Calculated properties

TaW6Mo (Cmmm), Pb substituting for Mo, 1 in 4 / r2SCAN+rVV10 / average DOS within approximately ±0.4 eV of the Fermi level: 0.423 states/eV per atom
rock-salt TiC (#225) / r2SCAN+SOC / average DOS within approximately ±0.4 eV of the Fermi level: 0.126 states/eV per atom
ScZr₂InN (#123), neutral v(Zr) center, cell size N_atoms = 30 / OFR2 / average DOS within approximately ±0.4 eV of the Fermi level: 0.569 states/eV per atom
MgPtPdAu (#47), neutral Pd(Pt) center, cell size N_atoms = 32 / MGGAC / average DOS within approximately ±0.4 eV of the Fermi level: 0.474 states/eV per atom
MoAl₅ (#182), Mn(Mo) center, 25% Mn doping / HSE06 / average DOS within approximately ±0.4 eV of the Fermi level: 0.171 states/eV per atom
WPd₃Cu₂ (#123), vanadium-for-W substitution, sublattice concentration 1/4 / PBEsol / average DOS within approximately ±0.4 eV of the Fermi level: 0.699 states/eV per atom
HfPtNiZn (#216), neutral Zn(Pt) center, cell size N_atoms = 32 / BEEF-vdW / average DOS within approximately ±0.4 eV of the Fermi level: 0.569 states/eV per atom
Np3Se4 (I-43d) / r²SCAN / average DOS within approximately ±0.4 eV of the Fermi level: 0.773 states/eV per atom / spin polarization ratio near the Fermi energy: 90.94 % / maximum local spin moment: 4.138 μB